First-principles data

ordered In0.5Al0.5Se0.5Te0.5 [P3m1], 2D sheet, 3 layers by PBE0@PBE => calculated bandgap energy 1.84 eV
beta-tritin tetranitride(0001) surface, 8.7 Å film by DFT-PBE => nearest-neighbor distance averaged over all atoms 2.031 Å, slab thickness d between the centres of the outermost atoms 7.706 Å, shortest interatomic distance 1.973 Å
MoReS4 [Pmmn], 2D sheet, 1 layer by PBE+D3(BJ) => ΔEf -0.62 eV per atom
ordered Ga0.5Al0.5As0.5Sb0.5 [R3m] by DFT-PBEsol => mean atomic volume 26.0 Å³/atom
CaMnBi2(100) surface [P4/nmm], 6.8 Å film by DFT-PBE (remark: not the ground state; doubtful: it includes the strain energy of another functional's geometry) => specific surface energy 0.69 J m-2
KSrNbPO6 [F-43m], substitutional scandium on the niobium site, 1 in 4 by DFT-r2SCAN => unit-cell edge length a 7.583 Å, average distance from the dopant site to its 6 nearest neighbors 2.118 Å, relative change in mean atomic volume 0.195 %
theta-aluminum(III) oxide [C2/m] by PBE0@PBE => calculated Eg (direct) 7.279 eV [measured: Al2O3 (α (sapphire), R-3c): band gap = 8.8 eV]
MgCd2Zn3O6 [C2] by SevenNet-0 (machine-learned potential) => Hill-averaged shear modulus GH 31.84 GPa, Young's modulus (Voigt–Reuss–Hill average) 87.41 GPa, highest phonon frequency at q = 0 for the cell used in the calculation 493.3 1/cm, mixing energy relative to MgZnO2 and CdZnO2 in the P-4m2 structure 5.007 meV per atom